| Crystal | Symmetry | Theory | Result |
|---|---|---|---|
| Ca1 Ir1 La2 Sr1 | P4/mmm | DFT-r2SCAN | ρλ product along the least favorable axis 42.6 ×10⁻¹⁶ Ω m² |
| Ag2 Sc8 Sn1 | C2/m | DFT-r2SCAN | ρλ product along the least favorable axis 69.5 ×10⁻¹⁶ Ω m² |
| Au2 Ba1 Bi2 | P4/nmm | r2SCAN+rVV10 | ρλ product along the least favorable axis 54.9 ×10⁻¹⁶ Ω m² |
| Ba4CaZn5 | P4/mmm | DFT-r2SCAN | ρλ product along the least favorable axis 32.5 ×10⁻¹⁶ Ω m² |
| VMn2Al3 | P4mm | DFT-r2SCAN | ρλ product along the least favorable axis 94.2 ×10⁻¹⁶ Ω m²; current spin polarization -18 % |
| Zn5Ge | Cmmm | DFT-r2SCAN | ρλ product along the least favorable axis 7.93 ×10⁻¹⁶ Ω m² |
| Ga3 Ir2 Li3 | R3m | DFT-r2SCAN | ρλ product along the least favorable axis 23.3 ×10⁻¹⁶ Ω m² |
| Ni5Pt6Ga | Cmmm | DFT-r2SCAN | ρλ product along the least favorable axis 11.1 ×10⁻¹⁶ Ω m²; current spin polarization 55 % |
| Al7 Ni2 Sr3 | R$\bar{3}$m | DFT-r2SCAN | ρλ product along the least favorable axis 16.4 ×10⁻¹⁶ Ω m² |
| Ba1 Ge1 Pt1 | Pnma | DFT-r2SCAN | ρλ product along the least favorable axis 214 ×10⁻¹⁶ Ω m² |
| Co3 Cu2 Pd1 Se8 | R3m | DFT-r2SCAN | ρλ product along the least favorable axis 22.3 ×10⁻¹⁶ Ω m² |
| Br6 Ir1 Pd1 | C2/m | r2SCAN+rVV10 | ρλ product along the least favorable axis 509 ×10⁻¹⁶ Ω m² |
| Au5 Ga1 Mg4 | P4/mmm | DFT-r2SCAN | ρλ product along the least favorable axis 11.9 ×10⁻¹⁶ Ω m² |
| Ca1 Pd1 Si1 | Pnma | DFT-r2SCAN | ρλ product along the least favorable axis 20.8 ×10⁻¹⁶ Ω m² |
| Pd2 Pt8 Ru1 | C2/m | DFT-r2SCAN | ρλ product along the least favorable axis 9.68 ×10⁻¹⁶ Ω m²; current spin polarization 33 % |
| CrZr2Se4 | C2/m | DFT-r2SCAN | ρλ product along the least favorable axis 79.8 ×10⁻¹⁶ Ω m² |